Simulation summary

formula, space group, system, functional, result
ordered In0.5Al0.5P0.75As0.25, "R3m, #160", +2% uniaxial strain along [0001], HSE06 hybrid DFT, computed energy gap 1.48 eV
NbZrSb, "I4/mmm, #139", -, optB88-vdW, volume 21.3 Å³ per atom